First-principles data

compound & symmetry & system & lab value & method & remark & result \\
\hline
hexagonal MnNi$_{3}$ & P6$_{3}$/mmc & - & MnNi3 (ordered fcc, Pm-3m): band gap = 0 eV (metallic, no gap) & HISS & - & calculated band gap E$_{g}$ 0.00 eV \\
tetragonal Sc$_{5}$Co$_{4}$Sn & P4/mmm & - & - & r2SCAN meta-GGA & doubtful: it relaxed to a cell whose proportions differ from the given one's by over 8% & bulk elastic modulus 93 GPa \\
orthorhombic Mn$_{2}$FeNiGe$_{2}$ & Amm2 & - & - & HSE06 hybrid DFT & doubtful: it includes the strain energy of another functional's geometry & MnFeGe–MnNiGe mixing energy (P63/mmc endmembers as reference) 5.434 meV atom⁻¹ \\
TiSnS2Se2 & P-3m1 & neutral Ti vacancy, 54-atom cell, from the pure elements & - & HSE06+D3(BJ) & doubtful: it includes the strain energy of another functional's geometry & E$_{form}$ 8.80 eV \\
trigonal Ti$_{2}$SiMoC$_{4}$ & P3m1 & substitutional Ga impurity at the Si site (GaSi) (site 1 of 2), 1 in 6 & - & DFT-LDA & - & electronic density of states near the Fermi level (within about 0.4 eV) 0.392 states/eV per atom \\
(001)-oriented orthorhombic Ca$_{3}$InGa surface & Cmcm & 5.3 Å film & - & DFT (PBEsol) & - & electronic density of states near the Fermi level (within about 0.2 eV) 0.617 states/eV per atom \\
CaAl3Ge & P1 & Y substituting for Ca, 1 in 5 & - & GAM & - & electronic density of states near the Fermi level (within about 0.4 eV) 0.423 states/eV per atom \\
wolframite-type ScNbO$_{4}$ & P2/c & substitutional Ta impurity at the Nb site (TaNb), 1 in 4 & - & r2SCAN meta-GGA & - & a 4.817 Å; lattice parameter b 5.689 Å; c-axis lattice parameter 5.098 Å; average bond length at the dopant site (6 nearest neighbors) 2.002 Å; relative change in mean atomic volume 0.023 % \\